Computed values

r2SCAN run on LaRhGeF (space group P4/nmm) finished: C11 = 195 GPa, C12 = 79.7 GPa, C13 = 84.5 GPa, C33 = 132 GPa, C44 = 65.3 GPa, C66 = 75.7 GPa
r2SCAN run on Ba8AgGa2 (space group C2/m) finished: C46 = 0.1 GPa
r2SCAN run on BaPd2Zn3 (space group Cmcm) finished: C11 = 99.3 GPa, C12 = 60.0 GPa, C13 = 43.1 GPa, C22 = 114 GPa, C23 = 65.3 GPa, C33 = 141 GPa
r²SCAN+rVV10 run on CsSbCl4 (space group C2/m) finished: C46 = -0.8 GPa
r2SCAN run on Zr2Rh4Ga3 (space group C2/m) (remark: elastically unstable) finished: C11 = 255 GPa, C12 = 167 GPa, C13 = 134 GPa, C22 = 195 GPa, C23 = 135 GPa, C33 = 255 GPa
r2SCAN run on Hf3C2 (space group R-3m) finished: C11 = 391 GPa, C12 = 84.5 GPa, C13 = 64.1 GPa, C33 = 340 GPa, C44 = 35.7 GPa, C14 = -33.3 GPa
r²SCAN+rVV10 run on AgC12N2H8Cl (space group C2) finished: C44 = 4.9 GPa, C55 = 7.1 GPa, C66 = 7.0 GPa, C15 = -9.0 GPa, C25 = -2.9 GPa, C35 = -0.9 GPa
r2SCAN run on Sc4Ga3Ge (space group Pmm2) finished: C11 = 149 GPa, C12 = 68.8 GPa, C13 = 40.1 GPa, C22 = 137 GPa, C23 = 44.9 GPa, C33 = 192 GPa
r2SCAN run on Fe2P3S (space group Pm) finished: C11 = 381 GPa, C12 = 127 GPa, C13 = 63.7 GPa, C22 = 214 GPa, C23 = 41.3 GPa, C33 = 449 GPa
r2SCAN run on Ta5Nb3 (space group P4/mmm) finished: C11 = 267 GPa, C12 = 156 GPa, C13 = 155 GPa, C33 = 267 GPa, C44 = 50.0 GPa, C66 = 50.7 GPa
r2SCAN run on Sc3SnN (space group Cmmm) finished: C44 = 67.3 GPa, C55 = 80.8 GPa, C66 = 48.0 GPa
r2SCAN run on Sr2Pd3In2 (space group C2/m) finished: C11 = 76.4 GPa, C12 = 52.5 GPa, C13 = 44.0 GPa, C22 = 75.0 GPa, C23 = 56.9 GPa, C33 = 94.0 GPa
r²SCAN+U+rVV10 run on Mn2F7 (space group P-1) finished: C24 = 0.7 GPa, C25 = -1.9 GPa, C26 = -4.2 GPa, C34 = -1.4 GPa, C35 = 0.3 GPa, C36 = 1.6 GPa
r²SCAN+U run on Mg(VO)2(PO4)2 (space group P2_1/c) finished: C46 = 4.9 GPa
r2SCAN run on Ta4Nb5In (space group P4/mmm) finished: C11 = 254 GPa, C12 = 136 GPa, C13 = 142 GPa, C33 = 221 GPa, C44 = 41.2 GPa, C66 = 64.5 GPa
r²SCAN+rVV10 run on ZrSnSeS3 (space group Pmn2_1) finished: C11 = 135 GPa, C12 = 29.5 GPa, C13 = 11.7 GPa, C22 = 102 GPa, C23 = 12.9 GPa, C33 = 29.0 GPa
r2SCAN run on AgBi2VO6 (space group R3) (remark: elastically unstable) finished: C15 = 3.8 GPa
r2SCAN run on La2NiIr4Si3 (space group P-4m2) finished: C11 = 251 GPa, C12 = 140 GPa, C13 = 136 GPa, C33 = 253 GPa, C44 = 66.4 GPa, C66 = 79.6 GPa
r2SCAN run on BaPd3P (space group P4/nmm) finished: C11 = 126 GPa, C12 = 68.8 GPa, C13 = 95.4 GPa, C33 = 142 GPa, C44 = 42.1 GPa, C66 = 42.1 GPa
r2SCAN run on La2YRh4Ga3 (space group P-4m2) (remark: elastically unstable) finished: C11 = 146 GPa, C12 = 90.6 GPa, C13 = 85.9 GPa, C33 = 153 GPa, C44 = -3.5 GPa, C66 = 49.8 GPa
r²SCAN+rVV10 run on C12H14Cl4N2O2U (space group P-1) finished: C11 = 32.0 GPa, C12 = 14.1 GPa, C13 = 15.7 GPa, C22 = 23.6 GPa, C23 = 15.6 GPa, C33 = 24.6 GPa
r2SCAN run on Ge7Si9 (space group P1) finished: C11 = 179 GPa, C12 = 25.5 GPa, C13 = 53.6 GPa, C22 = 179 GPa, C23 = 53.6 GPa, C33 = 150 GPa
r2SCAN run on Ba2RhIr3Sn4 (space group P-4m2) finished: C11 = 135 GPa, C12 = 77.2 GPa, C13 = 90.5 GPa, C33 = 129 GPa, C44 = 37.9 GPa, C66 = 23.4 GPa
r2SCAN run on CaRh3ZnGa (space group P-6m2) finished: C11 = 177 GPa, C12 = 103 GPa, C13 = 105 GPa, C33 = 265 GPa, C44 = 63.5 GPa
r²SCAN+rVV10 run on BaSr4Te5 (space group I4/mmm) finished: C11 = 63.0 GPa, C12 = 33.2 GPa, C13 = 10.2 GPa, C33 = 86.4 GPa, C44 = 15.0 GPa, C66 = 38.0 GPa
r2SCAN run on ScHfAu4 (space group P4/mmm) finished: C11 = 189 GPa, C12 = 145 GPa, C13 = 106 GPa, C33 = 292 GPa, C44 = 67.7 GPa, C66 = 104 GPa
r²SCAN+rVV10 run on C12H16BN6NaS3 (space group P-1) finished: C11 = 21.0 GPa, C12 = 9.0 GPa, C13 = 11.1 GPa, C22 = 29.4 GPa, C23 = 5.5 GPa, C33 = 21.4 GPa
r2SCAN run on Y2ZnIn2 (space group C2/m) finished: C11 = 127 GPa, C12 = 41.5 GPa, C13 = 31.2 GPa, C22 = 113 GPa, C23 = 54.2 GPa, C33 = 116 GPa
r2SCAN run on YBO3 (space group Cmcm) finished: C11 = 281 GPa, C12 = 84.9 GPa, C13 = 130 GPa, C22 = 287 GPa, C23 = 129 GPa, C33 = 344 GPa
r²SCAN+rVV10 run on C6H3KN2O4 (space group Cc) finished: C44 = 7.8 GPa, C55 = 61.5 GPa, C66 = 5.3 GPa, C15 = 41.8 GPa, C25 = 2.2 GPa, C35 = 60.6 GPa
r2SCAN run on Tl2Te3O7 (space group P-1) finished: C24 = 0.7 GPa, C25 = -0.1 GPa, C26 = 2.0 GPa, C34 = 2.9 GPa, C35 = -0.2 GPa, C36 = 0.0 GPa
r2SCAN run on Ti2Cu2Ga (space group P4/mbm) finished: C11 = 210 GPa, C12 = 70.6 GPa, C13 = 129 GPa, C33 = 160 GPa, C44 = 94.1 GPa, C66 = 82.8 GPa